Simulation summary

Q: What does r2SCAN meta-GGA give for Ag_Zn–v_O in ZnO?
A: The binding energy of the complex ((Ag_Zn–v_O)^•• formed from Ag_Zn^× + v_O^••, energy cost of separating the pair) is 0.83 eV, the binding energy of the complex ((Ag_Zn–v_O)^• formed from Ag_Zn′ + v_O^••, energy cost of separating the pair) is 1.77 eV and the binding energy of the complex ((Ag_Zn–v_O)′ formed from Ag_Zn′ + v_O^×, energy cost of separating the pair) is 1.76 eV.

Q: What does r2SCAN meta-GGA give for Y2ZrS5 (#62)?
A: The atomic volume is 20.4 A^3/atom.